Computed values

Formula  Symmetry  Case  Theory  Remark  Result
YNiSb  F-43m  -3.6% biaxial strain in the (001) plane  LDA  -  calculated smallest direct gap 1.169 eV
MgSnO3  P21/m  -2.4% uniaxial strain along [010], other dimensions held  HSE06  -  calculated smallest direct gap 4.364 eV; energy relative to the unstrained cell 6.515 meV/atom; uniaxial stress, positive in tension -6.815 GPa
SiSe2  Ibam  at 6 GPa  HSE06+D3  -  calculated smallest direct gap 2.607 eV
CdPbF6  R-3  -  HSE06  doubtful: it relaxed to a cell whose proportions differ from the given one's by over 8%  calculated smallest direct gap 4.260 eV